At the B2GP-PLYP-D3(BJ)//ωB97X-D3(BJ) level, the gas-phase dissociation Ir(Me-amd)(CO) → Ir(CO) + Me-amd (Me-amd: N,N'-dimethylacetamidinato) (remark: not checked against measurements) shows a bond dissociation energy at 0 K of 3.77 eV. At the CCSD(T)//ωB97X-D3(BJ) level, the gas-phase dissociation TeOF4 → TeOF3 + F (remark: not checked against measurements) shows a bond dissociation energy at 0 K of 3.49 eV. At the r2SCAN-D4//ωB97X-D3(BJ) level, the gas-phase dissociation SiFCl2I → SiFClI + Cl (remark: not checked against measurements) shows a bond dissociation energy at 0 K of 4.54 eV. At the PBE0-D3(BJ)//ωB97X-D3(BJ) level, the dissociation of gaseous CoCl(OH) into CoCl and OH (remark: not checked against measurements) shows a bond dissociation energy at 0 K of 4.06 eV. According to CCSD(T)//ωB97X-D3(BJ), the gas-phase dissociation PH2Ph → PH2 + Ph (remark: not checked against measurements) has a bond dissociation energy at 0 K of 3.50 eV. At the PBE0-D3(BJ)//ωB97X-D3(BJ) level, the dissociation of gaseous Ru(OH)4 into Ru(OH)3 and OH (remark: not checked against measurements) shows a bond dissociation energy at 0 K of 2.78 eV. At the r2SCAN-D4//ωB97X-D3(BJ) level, the gas-phase dissociation Ru(CO)4(CNMe) → Ru(CO)3(CNMe) + CO (CNMe: methyl isocyanide) (remark: not checked against measurements) shows a bond dissociation energy at 0 K of 1.49 eV. At the PBE0-D3(BJ)//ωB97X-D3(BJ) level, the gas-phase dissociation SiMe3(CH2tBu) → SiMe3 + CH2tBu (remark: not checked against measurements) shows a bond dissociation energy at 0 K of 3.58 eV. According to B2GP-PLYP-D3(BJ)//ωB97X-D3(BJ), the gas-phase dissociation Sn(SH) → Sn + SH (remark: not checked against measurements; an atom's spin-orbit lowering may be too small) has a bond dissociation energy at 0 K of 2.99 eV. According to PBE0-D3(BJ)//ωB97X-D3(BJ), the gas-phase dissociation Ir(C5Me5)(C2H4) → Ir(C2H4) + C5Me5 (remark: not checked against measurements) has a bond dissociation energy at 0 K of 4.04 eV. At the B2GP-PLYP-D3(BJ)//ωB97X-D3(BJ) level, the gas-phase dissociation Si(vinyl)Cl2 → SiCl2 + C2H3 (remark: not checked against measurements) shows a bond dissociation energy at 0 K of 2.43 eV. According to B2GP-PLYP-D3(BJ)//ωB97X-D3(BJ), cleavage of the SiI3–Cl bond in gas-phase SiClI3 (remark: not checked against measurements) has a bond dissociation energy at 0 K of 4.20 eV. At the r2SCAN-D4//ωB97X-D3(BJ) level, the gas-phase dissociation Mo(C4H6)(CO)2 → Mo(CO)2 + 1,3-C4H6 (ligand: butadiene) (remark: not checked against measurements; a ground state's spin is unsure) shows a bond dissociation energy at 0 K of 3.00 eV. At the B2GP-PLYP-D3(BJ)//ωB97X-D3(BJ) level, the gas-phase dissociation SnH3Me → SnH3 + CH3 (remark: not checked against measurements) shows a bond dissociation energy at 0 K of 2.88 eV. At the r2SCAN-D4//ωB97X-D3(BJ) level, the dissociation of gaseous W(CO)3(N2) into W(CO)2(N2) and CO (remark: not checked against measurements) shows a bond dissociation energy at 0 K of 2.67 eV. At the CCSD(T)//ωB97X-D3(BJ) level, the gas-phase dissociation AlMe2(SiCl3) → AlMe(SiCl3) + CH3 (remark: not checked against measurements) shows a bond dissociation energy at 0 K of 3.49 eV.